Calculated properties

We ran r²SCAN on InTlSr2Cl6 [R3, No. 146] and found that its mean electronic relative permittivity is 2.995, its long-wavelength refractive index (mean over directions) is 1.731 and its birefringence (extraordinary less ordinary index) is -0.019.
When Ba5P4 [Cmce, No. 64] is calculated with PBEsol (remark: doubtful), the mean electronic relative permittivity is 10.25 and the long-wavelength refractive index (mean over directions) is 3.202.
When Cs2Li4Br5Cl [I-42m] is calculated with PBEsol, the mean electronic relative permittivity is 2.977, the long-wavelength refractive index (mean over directions) is 1.725 and the birefringence (extraordinary less ordinary index) is -0.004.
When Fr3OI [P63/mmc, No. 194] is calculated with r²SCAN+D3(BJ)-ATM, the mean electronic relative permittivity is 3.501 and the long-wavelength refractive index (mean over directions) is 1.871.
When SnInLiTe3Se [P1, No. 1] is calculated with PBEsol (remark: doubtful), the mean electronic relative permittivity is 10.23 and the long-wavelength refractive index (mean over directions) is 3.198.
We ran r²SCAN on Ba3TaN3 [Cmcm] (remark: doubtful) and found that its mean electronic relative permittivity is 7.973 and its long-wavelength refractive index (mean over directions) is 2.824.
When CdBeSSe [R3m, No. 160] is calculated with PBEsol (remark: doubtful), the mean electronic relative permittivity is 6.774, the mean lattice thermal conductivity at 300 K is 5.080 W/(m K), the lattice thermal conductivity across the c axis at 300 K is 4.735 W/(m K), the mean lattice thermal conductivity at 300 K with a single isotope of each element is 5.197 W/(m K) and the long-wavelength refractive index (mean over directions) is 2.603.
When Zn3Ca2Se4Te [R3m, No. 160] is calculated with PBEsol (remark: doubtful), the mean electronic relative permittivity is 6.402 and the long-wavelength refractive index (mean over directions) is 2.530.